Computed values

DFT-r2SCAN predicts that trigonal Ga2Pd2CaSr (space group No. 164) has a shear modulus of 14.6 GPa, a Young's modulus of 40.2 GPa, a Poisson ratio of 0.38, a density of 5.83 g/cm³, a hydrostatic bulk modulus of 40.5 GPa and a universal anisotropy index of 2.0.